Within optB86b-vdW on r²SCAN geometries, a Mn substitutional on C in Mo$_{2}$C (dimolybdenum carbide) (space group Pbcn) (rich limits set by the pure elements or spontaneous vacancies, ignoring other compounds) (remark: not checked against measurements) is found to have a heat of solution of bulk manganese at the Mo-rich limit of 3.68 eV and a heat of solution of bulk manganese at the C-rich limit of 4.24 eV.
Within PBEsol on r²SCAN geometries, Zr_i in amorphous Ru$_{50}$Zr$_{50}$ (relaxed from the largest voids, mean over sites) (remark: not checked against measurements; a learned potential made the glass) is found to have an E$_{sol}$ vs. bulk Zr of -0.08 eV.
One Cl2 molecule in organosilicate glass (SiCOH) with CH3/Si = 1 (Si$_{22}$C$_{22}$O$_{33}$H$_{66}$ model) (at one cell's lowest site, centred 2.36 Å from the nearest atom of the undisturbed glass, closest contact Cl to H 2.66 Å) was studied in PBE0-D3(BJ) on r²SCAN+rVV10 geometries (remark: not checked against measurements; the glass is a bond-switching model; for the intact gas, which may also react with the glass), where its incorporation energy E$_{inc}$ (free-gas reference, negative means bound) equals -0.41 eV.
Interstitial B in CoSi$_{2}$ (cobalt disilicide) (space group Fm$\bar{3}$m) (most stable site, B takes a site of Co and pushes that atom out, B next to 8 Si, host Co displaced off the lattice sites, B taken from B2H6 with release of H2) was studied in PBEsol on rescaled r²SCAN geometries (remark: not checked against measurements; the lowest interstitial has a host atom off its site, which may take a high barrier to reach; in the undisturbed crystal it would dissolve less, bind to vacancies much more strongly and perhaps move faster), where its solution energy without ZPE correction equals 0.75 eV and its dissolution energy with r2SCAN zero-point correction equals 0.39 eV.
A Sb substitutional on N in WN (tungsten mononitride) (space group Pm$\bar{3}$m) (rich limits set by the pure elements or spontaneous vacancies, ignoring other compounds) was studied in PBEsol on r²SCAN geometries (remark: not checked against measurements), where its heat of solution of bulk antimony at the W-rich limit equals 6.19 eV and its heat of solution of bulk antimony at the N-rich limit equals 7.28 eV.
Within RPBE on r²SCAN geometries, a Bi substitutional on Ti in Ti$_{2}$N (dititanium nitride) (space group P4$_{2}$/mnm) (remark: not checked against measurements) is found to have a solution energy of Bi relative to bulk Bi and bulk Ti of 5.27 eV.
an interstitial Mn atom in organosilicate glass (SiCOH) with a single methyl group per Si (charge 0, mean over cells' lowest sites) was studied in HSE06 on r²SCAN geometries (remark: not checked against measurements; the glass is a bond-switching model), where its solution energy referenced to the isolated Mn atom equals -0.51 eV.
Within PBEsol on r²SCAN geometries, a Hf substitutional on Pd in Pd$_{2}$Si (palladium silicide) (space group P$\bar{6}$2m) (the lowest of the inequivalent sites) (remark: not checked against measurements; the whole cell distorts, so it may depend on the cell's size) is found to have a solution energy of Hf relative to bulk Hf and bulk Pd of -0.12 eV.
an interstitial Fe atom in organosilicate glass (SiCOH) with a single methyl group per Si (charge -1, Fermi level at mid-gap, mean over cells' lowest sites) was studied in DD-PBE0 on r²SCAN geometries (remark: not checked against measurements; the glass is a bond-switching model), where its solution energy referenced to the isolated Fe atom equals 2.46 eV.
Within r²SCAN, a Ta substitutional on Mo in Mo$_{3}$Al (space group Pm$\bar{3}$n) (remark: not checked against measurements) is found to have a solution energy of Ta relative to bulk Ta and bulk Mo of -0.16 eV.
Within PBEsol on r²SCAN geometries, Sb on Os's site in OsAl (space group Pm-3m) (rich limits set by the pure elements or spontaneous vacancies, ignoring other compounds) (remark: not checked against measurements) is found to have a heat of solution of bulk antimony at the Os-rich limit of 1.59 eV and a heat of solution of bulk antimony at the Al-rich limit of 0.89 eV.
Within optB86b-vdW on r²SCAN geometries, interstitial Na in NbN (niobium nitride) (space group P$\bar{6}$m2) (remark: not checked against measurements; a structure wasn't relaxed in its final electronic state) is found to have an E$_{sol}$(Na) vs. bulk Na of 9.80 eV.
Within optB86b-vdW on r²SCAN geometries, a Be substitutional on Si in Ti$_{5}$Si$_{3}$ (pentatitanium trisilicide) (space group P6$_{3}$/mcm) (rich limits set by the pure elements or spontaneous vacancies, ignoring other compounds) (remark: not checked against measurements) is found to have a heat of solution of bulk beryllium at the Ti-rich limit of -0.10 eV and a heat of solution of bulk beryllium at the Si-rich limit of 1.97 eV.
Within RPBE on r²SCAN geometries, substitutional Os in W (tungsten) (space group Im$\bar{3}$m) (remark: not checked against measurements) is found to have an E$_{sol}$(Os) vs. bulk Os of 0.75 eV.
Within optB86b-vdW on r²SCAN geometries, a Fe substitutional on Zr in ZrC (zirconium carbide) (space group Fm$\bar{3}$m) (remark: not checked against measurements) is found to have a solution energy of Fe relative to bulk Fe and bulk Zr of 4.96 eV.
Ge on Si's site in RhSi (space group Pnma) was studied in optB86b-vdW on r²SCAN geometries (remark: not checked against measurements), where its solution energy of Ge relative to bulk Ge and bulk Si equals 0.57 eV.
Within HSE06 on r²SCAN geometries, Y_i in amorphous AlN (charge +3, Fermi level at mid-gap, mean over cells' lowest sites) (remark: not checked against measurements; a learned potential made the glass) is found to have a solution energy referenced to the isolated Y atom of -4.42 eV.
An Y substitutional on Pt in PtAl$_{2}$ (platinum dialuminide) (space group Fm$\bar{3}$m) (rich limits set by the pure elements or spontaneous vacancies, ignoring other compounds) was studied in r²SCAN (remark: not checked against measurements), where its heat of solution of bulk yttrium at the Pt-rich limit equals 3.46 eV and its heat of solution of bulk yttrium at the Al-rich limit equals 0.56 eV.
A Ru substitutional on Ni in Ni$_{2}$Si (dinickel silicide) (space group Pnma) (the lowest of the inequivalent sites) was studied in RPBE on r²SCAN geometries (remark: not checked against measurements), where its solution energy of Ru relative to bulk Ru and bulk Ni equals 0.05 eV.
Fe on Si's site in Ni3Si (space group Pm-3m) (rich limits set by the pure elements or spontaneous vacancies, ignoring other compounds) was studied in PBEsol on r²SCAN geometries (remark: not checked against measurements), where its heat of solution of bulk iron at the Ni-rich limit equals 0.12 eV and its heat of solution of bulk iron at the Si-rich limit equals 2.24 eV.
Within RPBE on r²SCAN geometries, a Si substitutional on Ru in Ru$_{2}$Al$_{3}$ (space group I4/mmm) (rich limits set by the pure elements or spontaneous vacancies, ignoring other compounds) (remark: not checked against measurements; may not be converged with the cell's size) is found to have a heat of solution of bulk silicon at the Ru-rich limit of 2.03 eV and a heat of solution of bulk silicon at the Al-rich limit of 0.35 eV.
A Zn substitutional on Ru in RuTi (space group Pm$\bar{3}$m) was studied in PBEsol on r²SCAN geometries (remark: not checked against measurements), where its solution energy of Zn relative to bulk Zn and bulk Ru equals 1.34 eV.
Within r²SCAN+rVV10 on r²SCAN geometries, an isolated Rh atom dissolved in a-SiOₓ of composition x = 1.75 (charge +1, Fermi level at mid-gap, mean over cells' lowest sites) (remark: not checked against measurements; the glass is a bond-switching model) is found to have an E$_{sol}$ vs. bulk Rh of 2.64 eV and a solution energy referenced to the isolated Rh atom of -3.15 eV.
Within PBEsol on r²SCAN geometries, a W substitutional on Ta in Ta$_{4}$N$_{3}$ (space group I4/mmm) (vacancy-ordered rock-salt structure, the lowest of the inequivalent sites) (remark: not checked against measurements) is found to have a solution energy of W relative to bulk W and bulk Ta of 1.35 eV.
Ir_i in amorphous GeS$_{2}$ (charge -1, Fermi level at mid-gap, mean over cells' lowest sites) was studied in r²SCAN (remark: not checked against measurements; a learned potential made the glass; the guest binds to a flaw of the glass in some cells), where its E$_{sol}$ vs. bulk Ir equals -0.32 eV and its solution energy referenced to the isolated Ir atom equals -7.42 eV.
Ge_i in amorphous ZrO$_{2}$ (charge +2, Fermi level at mid-gap, mean over cells' lowest sites) was studied in DD-PBE0 on r²SCAN geometries (remark: not checked against measurements; a learned potential made the glass), where its solution energy referenced to the isolated Ge atom equals -3.85 eV.
Within RPBE on rescaled r²SCAN geometries, N bound to the Si vacancy in TaSi$_{2}$ (tantalum disilicide) (space group P6$_{2}$22) (N next to 1 Si and 2 Ta, including the vacancy's formation, N taken from NH3 with release of H2, removed Si referred to the pure element) (remark: not checked against measurements) is found to have a solution energy without ZPE correction of 3.61 eV and a dissolution energy with r2SCAN zero-point correction of 3.20 eV.
Within PBEsol on r²SCAN geometries, interstitial Zn in Mo$_{3}$Si (trimolybdenum silicide) (space group Pm$\bar{3}$n) (remark: not checked against measurements) is found to have an E$_{sol}$(Zn) vs. bulk Zn of 5.99 eV.
an isolated Ti atom dissolved in a-SiOₓ of composition x = 1.5 (charge 0, mean over cells' lowest sites) was studied in r²SCAN+rVV10 on r²SCAN geometries (remark: not checked against measurements; the glass is a bond-switching model; the glass settled further in some cells), where its E$_{sol}$ vs. bulk Ti equals 1.60 eV and its solution energy referenced to the isolated Ti atom equals -3.28 eV.
Cr on Nb's site in Nb4N3 (space group I4/mmm) (the lowest of the inequivalent sites) was studied in PBEsol on r²SCAN geometries (remark: not checked against measurements), where its solution energy of Cr relative to bulk Cr and bulk Nb equals 1.62 eV.
Within r²SCAN+rVV10 on r²SCAN geometries, Zn_i in amorphous Si$_{2}$N$_{2}$O (charge +2, Fermi level at mid-gap, mean over cells' lowest sites) (remark: not checked against measurements; a learned potential made the glass; the guest binds to a flaw of the glass in some cells) is found to have an E$_{sol}$ vs. bulk Zn of 2.21 eV and a solution energy referenced to the isolated Zn atom of 0.52 eV.
Within PBEsol on r²SCAN geometries, an extra Be atom in amorphous TaC (relaxed from the largest voids, mean over sites) (remark: not checked against measurements; a learned potential made the glass; the glass settled further at some sites) is found to have an E$_{sol}$ vs. bulk Be of -0.79 eV.